When a two-dimensional structure of ordered In$_{0.75}$Ga$_{0.25}$Te is calculated with DFT (PBEsol) (remark: doubtful), the ionization potential (IP) is 5.5 eV.